Computed values

DSH gives Zr_Sc in ScSi₂TaO₈ (I4̄, No. 82) (1 out of 4) (remark: doubtful: the k-mesh, or the interpolation on it, may be too coarse) a computed widest gap near the Fermi level of 5.108 eV. LDA gives a neutral Ti vacancy in TiRuAl5 (P4/mmm) (28-atom cell) a density of states within about 0.4 eV of the Fermi level of 0.400 states/eV per atom.